Computed values

| crystal | space group | functional | remark | result |
|---|---|---|---|---|
| rhombohedral Li2VNbO6 | R3 | PET-OMAD-S (machine-learned potential) | without LO-TO splitting | highest Γ-point phonon frequency 877 cm⁻¹ |
| trigonal CoCu2 | P-3m1 | PET-OMat-S (machine-learned potential) | - | Hill shear modulus 62.06 GPa; Hill-averaged Young's modulus 164.5 GPa; elastic tensor component C11 273.4 GPa; elastic tensor component C12 123.1 GPa; elastic tensor component C13 86.18 GPa; elastic tensor component C33 274.1 GPa |